First-principles data

PBEsol on HSE06 geometries gives zinc at the zirconium position in monoclinic ZrO2 (charge -1, spin 1/2, about C1 symmetry, nucleus: O with 3 Zr at 2.07 to 2.18 Å, 2.39 Å from the atom with the most spin) (remark: this charge is never the stable one) an isotropic ¹⁷O hyperfine coupling a of -20.9 MHz, an axial ¹⁷O hyperfine coupling b (A∥ = a + 2b) of -32.9 MHz, a quadrupole coupling eQVzz/h of ¹⁷O of -3.04 MHz and a net spin on the atom (in its Voronoi cell) of 0.213 electrons.
DD-PBE0 on HSE06 geometries gives zinc at the aluminum position complexed with a hydrogen interstitial in α-Al2O3 (charge +2, spin 1, about C1 symmetry, nucleus: O with 4 Al at 1.87 to 2.02 Å, 2.49 Å from the atom with the most spin) an isotropic ¹⁷O hyperfine coupling a of -9.48 MHz, an axial ¹⁷O hyperfine coupling b (A∥ = a + 2b) of -9.31 MHz, a quadrupole coupling eQVzz/h of ¹⁷O of -0.99 MHz and a net spin on the atom (in its Voronoi cell) of 0.103 electrons.
hybrid DFT (HSE06) gives nitrogen at the oxygen position complexed with yttrium at the zirconium position in HfZrO4 (Pc) (polar orthorhombic phase, Hf and Zr in alternate (001) planes, charge +3, spin 1/2, on the O site with 1 Hf and 2 Zr at a mean 2.11 Å, about C1 symmetry, nucleus: O with 1 N at 1.35 Å, 1 Zr at 2.24 Å, 1 Hf at 2.30 Å and 1 Y at 2.45 Å, 1.35 Å from the atom with the most spin) an isotropic ¹⁷O hyperfine coupling a of -16.8 MHz, an axial ¹⁷O hyperfine coupling b (A∥ = a + 2b) of -24.3 MHz, a quadrupole coupling eQVzz/h of ¹⁷O of -12.3 MHz, a field-gradient asymmetry η of 0.18, a net spin on the atom (in its Voronoi cell) of 0.129 electrons and a net s spin on the atom (in its PAW sphere) of 0.002 electrons.
DD-PBE0 on HSE06 geometries predicts that titanium at the hafnium position in HfO2 (Pca21) (charge +2, spin 1, about C1 symmetry, nucleus: O with 1 Ti at 1.91 Å and 2 Hf at 2.23 to 2.54 Å, 2.78 Å from the atom with the most spin) (remark: a lower, rearranged state exists; the electron may be partly the host's own) has an isotropic ¹⁷O hyperfine coupling a of -23.6 MHz, an axial ¹⁷O hyperfine coupling b (A∥ = a + 2b) of -37.6 MHz, a quadrupole coupling eQVzz/h of ¹⁷O of -7.06 MHz and a net spin on the atom (in its Voronoi cell) of 0.476 electrons.
r²SCAN on HSE06 geometries predicts that fluorine at the oxygen position complexed with germanium at the yttrium position in cubic Y2O3 (charge -1, spin 1/2, on the Y site with 6 O at a mean 2.28 Å, about C1 symmetry, nucleus: O with 3 Y at 2.13 to 2.22 Å, 3.39 Å from the atom with the most spin) (remark: in a test radical the isotropic part was over 25% off the all-electron value) has an isotropic ¹⁷O hyperfine coupling a of -12.6 MHz and an axial ¹⁷O hyperfine coupling b (A∥ = a + 2b) of -2.13 MHz.
hybrid DFT (HSE06) predicts that magnesium at the germanium position in hexagonal GeO2 (charge +1, spin 3/2, about C2 symmetry, nucleus: O with 2 Ge at 1.73 to 1.75 Å, 2.68 Å from the atom with the most spin, mean of 2 alike) (remark: a lower, rearranged state exists; the ground state is unsure) has an isotropic ¹⁷O hyperfine coupling a of -1.63 MHz, an axial ¹⁷O hyperfine coupling b (A∥ = a + 2b) of -3.02 MHz, a quadrupole coupling eQVzz/h of ¹⁷O of -7.16 MHz, a field-gradient asymmetry η of 0.51, a net spin on the atom (in its Voronoi cell) of 0.046 electrons and a net s spin on the atom (in its PAW sphere) of 0.001 electrons.
r²SCAN on HSE06 geometries gives aluminum at the titanium position complexed with fluorine at the oxygen position in rutile TiO2 (P42/mnm) (charge +1, spin 1/2, about C1 symmetry, nucleus: O with 1 Al at 1.94 Å and 2 Ti at 2.16 to 2.17 Å, with the most spin) (remark: in a test radical the isotropic part was over 25% off the all-electron value) an isotropic ¹⁷O hyperfine coupling a of -98.6 MHz and an axial ¹⁷O hyperfine coupling b (A∥ = a + 2b) of -119 MHz.
r²SCAN on HSE06 geometries predicts that fluorine at the oxygen position complexed with nitrogen at the oxygen position in MgO (charge +1, spin 1/2, about C2 symmetry, nucleus: O with 6 Mg at 2.08 to 2.14 Å, 2.96 Å from the atom with the most spin, mean of 2 alike) (remark: in a test radical the isotropic part was over 25% off the all-electron value) has an isotropic ¹⁷O hyperfine coupling a of -0.80 MHz and an axial ¹⁷O hyperfine coupling b (A∥ = a + 2b) of -1.83 MHz.